Calculated properties

r2SCAN predicts that ScPt2Al4 [Pnma] has a mean Bader basin volume (Sc) of 11.7 Å³, a mean Bader basin volume (Pt) of 35.4 Å³ and a mean Bader basin volume (Al) of 8.5 Å³. r2SCAN predicts that In2MnBiS6 [P-1, No. 2] has a mean Bader basin volume (Bi) of 22.1 Å³, a mean Bader basin volume (Mn) of 10.5 Å³, a mean Bader basin volume (In) of 19.1 Å³ and a mean Bader basin volume (S) of 28.3 Å³. r2SCAN predicts that Sr2PtScO6 [Fm-3m] has a mean Bader basin volume (Sr) of 16.4 Å³, a mean Bader basin volume (Pt) of 11.1 Å³, a mean Bader basin volume (Sc) of 7.8 Å³ and a mean Bader basin volume (O) of 12.7 Å³. r2SCAN predicts that ZnPdHo [P-62m, No. 189] has a mean Bader basin volume (Ho) of 16.3 Å³, a mean Bader basin volume (Pd) of 23.6 Å³ and a mean Bader basin volume (Zn) of 17.3 Å³. r2SCAN gives D03 WTa3 a mean Bader basin volume (Ta) of 16.4 Å³ and a mean Bader basin volume (W) of 20.3 Å³. r2SCAN gives ZnCoMo [I4mm, No. 107] a mean Bader basin volume (Mo) of 14.9 Å³, a mean Bader basin volume (Co) of 12.1 Å³ and a mean Bader basin volume (Zn) of 12.7 Å³. r2SCAN predicts that RuMn3Ti4 [Pmmm, No. 47] has a mean Bader basin volume (Ti) of 10.2 Å³, a mean Bader basin volume (Mn) of 16.8 Å³ and a mean Bader basin volume (Ru) of 20.9 Å³. r2SCAN predicts that Al2BeS4 [I-42m, No. 121] has a mean Bader basin volume (Be) of 2.0 Å³, a mean Bader basin volume (Al) of 5.2 Å³ and a mean Bader basin volume (S) of 30.5 Å³. r2SCAN predicts that YSc2Ni [Pnma] has a mean Bader basin volume (Y) of 20.3 Å³, a mean Bader basin volume (Sc) of 18.9 Å³ and a mean Bader basin volume (Ni) of 32.1 Å³. r2SCAN predicts that MnNb2Si2 [P4/mbm, No. 127] has a mean Bader basin volume (Nb) of 14.7 Å³, a mean Bader basin volume (Mn) of 13.1 Å³ and a mean Bader basin volume (Si) of 16.2 Å³. r2SCAN predicts that La3As5O12 [I-43m, No. 217] has a mean Bader basin volume (La) of 18.4 Å³, a mean Bader basin volume (As) of 19.4 Å³ and a mean Bader basin volume (O) of 14.4 Å³. r2SCAN gives PdRhLaCa [Amm2, No. 38] a mean Bader basin volume (Ca) of 14.2 Å³, a mean Bader basin volume (La) of 23.1 Å³, a mean Bader basin volume (Rh) of 27.7 Å³ and a mean Bader basin volume (Pd) of 28.7 Å³. r2SCAN predicts that SnNbTi2N [Cmcm, No. 63] has a mean Bader basin volume (Ti) of 10.9 Å³, a mean Bader basin volume (Nb) of 16.8 Å³, a mean Bader basin volume (Sn) of 26.6 Å³ and a mean Bader basin volume (N) of 11.0 Å³. r2SCAN gives MnFe2AuN [P4/mmm] a mean Bader basin volume (Mn) of 9.8 Å³, a mean Bader basin volume (Fe) of 10.2 Å³, a mean Bader basin volume (Au) of 21.1 Å³ and a mean Bader basin volume (N) of 9.2 Å³. r2SCAN gives BiAlO3 [C2/c] a mean Bader basin volume (Bi) of 16.1 Å³, a mean Bader basin volume (Al) of 3.2 Å³ and a mean Bader basin volume (O) of 11.9 Å³. r2SCAN+U predicts that TaMn2Ba3O9 [C2/m, No. 12] has a mean Bader basin volume (Ba) of 20.3 Å³, a mean Bader basin volume (Mn) of 7.5 Å³, a mean Bader basin volume (Ta) of 8.9 Å³ and a mean Bader basin volume (O) of 12.1 Å³. r2SCAN predicts that Re4Sr7O19 [C2/m, No. 12] has a mean Bader basin volume (Sr) of 15.8 Å³, a mean Bader basin volume (Re) of 9.2 Å³ and a mean Bader basin volume (O) of 12.8 Å³. r2SCAN+rVV10 predicts that K10O3I4 [I4/mmm, No. 139] has a mean Bader basin volume (K) of 22.0 Å³, a mean Bader basin volume (O) of 21.5 Å³ and a mean Bader basin volume (I) of 59.4 Å³. r2SCAN gives Zn3Pd [I4/mmm, No. 139] a mean Bader basin volume (Pd) of 17.6 Å³ and a mean Bader basin volume (Zn) of 12.6 Å³. r2SCAN gives Cu3BiS3 [P212121, No. 19] a mean Bader basin volume (Bi) of 24.6 Å³, a mean Bader basin volume (Cu) of 13.8 Å³ and a mean Bader basin volume (S) of 22.9 Å³. r2SCAN+rVV10 gives C7H2Cl3N [P21/c] a mean Bader basin volume (C) of 10.5 Å³, a mean Bader basin volume (H) of 6.3 Å³, a mean Bader basin volume (N) of 16.9 Å³ and a mean Bader basin volume (Cl) of 29.9 Å³. r2SCAN+rVV10 gives Np3CaCs3S8 [R-3m, No. 166] a mean Bader basin volume (Cs) of 37.3 Å³, a mean Bader basin volume (Ca) of 13.4 Å³, a mean Bader basin volume (Np) of 19.9 Å³ and a mean Bader basin volume (S) of 33.1 Å³. r2SCAN gives ZnPt3Ni4 [Pmma, No. 51] a mean Bader basin volume (Ni) of 10.4 Å³, a mean Bader basin volume (Pt) of 16.7 Å³ and a mean Bader basin volume (Zn) of 10.6 Å³. r2SCAN predicts that LaWN3 (lanthanum tungsten nitride) [Pmc21, No. 26] has a mean Bader basin volume (La) of 18.0 Å³, a mean Bader basin volume (W) of 9.7 Å³ and a mean Bader basin volume (N) of 12.6 Å³.